formula	symmetry	case	method	remark	result
TlCdCrCl6	P312, #149	Cd_Cl[0], 27-atom cell, from the pure elements	r²SCAN+rVV10	doubtful: it includes the strain energy of another functional's geometry	formation energy 3.05 eV
Sc2PBi	R3m, #160	(11-20) facet, 5.6 Å film	PBEsol	-	surface energy 1.24 J/m2
ZrMnGe	-	(001) slab, about 14 Å thick (on the ordered crystal's own axes), with Ta for the outermost Zr	SOGGA	-	density of states within about 0.2 eV of the Fermi level 0.672 states/eV per atom; spin polarisation near the Fermi level 27.53 %; largest spin moment on one atom 0.285 μB
Cs2KRhCl6	Fm-3m, #225	-	TPSS	-	calculated widest gap near the Fermi level 1.891 eV; calculated gap between filled and empty levels 1.891 eV
Hf5N4	I4/m, #87	-	PET-OMAD-S (machine-learned potential)	-	volume 12.6 Å³/atom
Mo3Ir2Ni	Amm2	-	HSE06	-	calculated band gap 0.00 eV
Y2Rh2In	Immm, #71	(010) facet, 8.7 Å film	r²SCAN+D3(BJ)	-	work function 3.70 eV
RuNiCu2	R3m	(11-20) surface, 7.7 Å film	HSE06	doubtful: it includes the strain energy of another functional's geometry	surface energy 2.07 J/m2
ordered In0.2Al0.8As0.2Sb0.8	R3m, #160	Al_As[0], 70-atom cell	r²SCAN+D3(BJ)	doubtful: the moment doesn't fit the electron count, so bands are partly filled on this k-mesh	net spin moment of the cell 0.998 μB; largest spin moment on one atom 0.176 μB
TiCu2Ag6	Immm, #71	-	PBEsol	-	volume 15.5 Å³/atom
YSc2In2N5	I4/mmm, #139	-	vdW-DF3-opt2	-	hole mass (harmonic mean over directions) 0.325 m_e
K3InF4	R3m, #160	-	SCAN	-	calculated band gap 3.26 eV